r²SCAN predicts that extra O atom at an interstitial site near the amorphous Al$_2$O$_3$/amorphous InGa$_3$Zn$_2$O$_8$ interface (1.2 Å into the amorphous Al2O3 from interface 2, bonded to 1 Ga + 1 O + 1 Zn at charge +2, bonded to 2 Al + 1 Zn at charge -2) (remark: one site in one model; one charge is only metastable; the glass itself may hold the carrier; not converged with the cell's size; its depth differs with its charge; the same calculation in HSE06 missed its lab check) has a (+1/0) charge transition level above the VBM of amorphous InGa$_3$Zn$_2$O$_8$ of -0.35 eV.
HSE06 predicts that O vacancy with added N near the amorphous HfO$_2$/amorphous InGa$_3$Zn$_2$O$_8$ interface (1.0 Å deep in a-HfO$_2$, measured from interface 1) (remark: one site in one model; a metastable level; this method missed its lab check) has a (0/-1) charge transition level above the VBM of amorphous InGa$_3$Zn$_2$O$_8$ of 2.12 eV.